Computed values

PET-OMat-S (machine-learned potential) predicts that CaAuP [P-6m2] has a bulk modulus B of 70 GPa.
AM05 predicts that Ca3Sc2O7 [I4/mmm] (on the lattice of Ba3Sc2O7) has a calculated Eg of 0.00 eV.
PBEsol gives Pb3ZrTi2O9 [Pm] (under uniaxial strain of +1.6% in the [001] direction) a calculated lowest direct bandgap of 2.230 eV.
PET-OMat-S (machine-learned potential) gives Fe4Pt3Mn [Pmmm] a Voigt–Reuss–Hill shear modulus of 96.90 GPa, a Hill Young's modulus EH of 181.8 GPa, a Poisson's ratio from the Hill-averaged bulk and shear moduli of -0.062, a longitudinal sound velocity vl (polycrystalline) of 3.656 km s⁻¹, a polycrystalline shear wave velocity of 2.659 km s⁻¹ and a θD from the mean sound velocity of 362.7 K.
rSCAN gives SrCaPt4Sb4 [P4mm] a calculated Eg of 0.00 eV.
LDA gives ReCo3 [P63/mmc] (remark: doubtful: it includes the strain energy of another functional's geometry) a formation energy from the elements of -0.12 eV per atom.
SevenNet-0 (machine-learned potential) predicts that W3GaC2 [P63/mmc] (remark: doubtful: it relaxed to a cell whose proportions differ from the given one's by over 8%) has a C11 of 235.8 GPa, a C12 of 242.3 GPa, a C13 of 214.9 GPa, a C33 of 309.9 GPa and a C44 of 67.67 GPa.
MACE-MPA-0 (machine-learned potential) predicts that Fe5Pt2PdNi2 [P4/mmm] has a formation energy from the elements of -0.10 eV per atom.